Simulation summary

compound, system, functional, remark, result
MoO(NH2)Cl(a) + H(a) → MoO(NH2)(a) + HCl(a) step on a β-Mo2N(001) slab with both Mo and N in the terminating layer, -, harmonic transition-state theory on optB88-vdW//rev-vdW-DF2, "the same calculation in rev-vdW-DF2 missed its lab check on barriers; only an estimate, as no saddle converged", "base-10 logarithm of the per-site forward rate constant in s⁻¹ at 200 °C and unit coverages -22.8; base-10 logarithm of the per-site forward rate constant in s⁻¹ at 300 °C and unit coverages -16.4; base-10 logarithm of the per-site forward rate constant in s⁻¹ at 400 °C and unit coverages -12.0; log₁₀(k_−1/s⁻¹), reverse step, per site with θ = 1 for each reacting adsorbate, T = 300 °C -2.4"
clean (2 × 1) Si(001) surface, "band of the symmetric Si-H stretch of SiH2 bonded to Si (one mode per cell) at the reacting site after the step Si2H6(g) → Si2H5* + H* (at the two atoms of one dimer (bare Si and bare Ge)), lateral cell size 2.4 nm²", r2SCAN+rVV10, "not checked against measurements; this method's intensities are noisy on Si and Ge, and weak ones by twofold or more; the product may have lower forms", "integrated IR absorption intensity per cell, polarised along the surface normal 8.2 km/mol"